When ZnCd₄S₂Se₃ (space group R3m) (biaxially strained by +1% in the (0001) plane) is calculated with PET-OMAD-S (machine-learned potential), the lowest optical phonon at the zone centre (negative if imaginary) is 25.13 cm⁻¹.